| compound | symmetry | case | theory | remark | three-axis average of the transverse orbital MR at a field-mean free path product of 100 T nm [%] | three-axis average of the transverse orbital MR at a field-mean free path product of 1000 T nm [%] | orbital magnetoresistance with field parallel to current (average of three axes, B times mean free path = 100 T nm) [%] | orbital magnetoresistance with field parallel to current (average of three axes, B times mean free path = 1000 T nm) [%] |
|---|---|---|---|---|---|---|---|---|
| C14 YOs2 | P63/mmc | r2SCAN structure | HSE06 + Boltzmann transport with a constant mean free path | not checked against measurements | 1.6 | 47 | 0.60 | 13 |
| SrPd2Ge2 | I4/mmm | r2SCAN structure | r²SCAN + Boltzmann transport with a constant mean free path | not checked against measurements | 1.3 | 35 | 0.75 | 16 |
| orthorhombic LiCaSi2 | Pnma | relaxed using the r2SCAN functional, b the shortest axis and c the longest | PBEsol + Boltzmann transport with a constant mean free path | not checked against measurements | 0.71 | 24 | 0.23 | 5.7 |
| YNi2Al3 | P6/mmm | r2SCAN structure | LAK + Boltzmann transport with a constant mean free path | not checked against measurements | 5.9 | 100 | 2.6 | 30 |
| tetragonal CaIrSi3 | I4mm | r²SCAN geometry | PBEsol + Boltzmann transport with a constant mean free path | not checked against measurements | 1.4 | 36 | 0.48 | 14 |
| LaNi4Si | Cmmm | r2SCAN structure, axes c < a < b | HSE06 + Boltzmann transport with a constant mean free path | not checked against measurements | 1.8 | 42 | 1.0 | 22 |
| Sc3Rh5B2 | P4/mbm | r2SCAN structure | r²SCAN + Boltzmann transport with a constant mean free path | not checked against measurements | 3.2 | 65 | 1.8 | 34 |
| monoclinic Ca2Ir2Si | C2/c | relaxed using the r2SCAN functional, b the shortest axis and a the longest | r²SCAN + Boltzmann transport with a constant mean free path | not checked against measurements | 1.8 | 48 | 0.90 | 25 |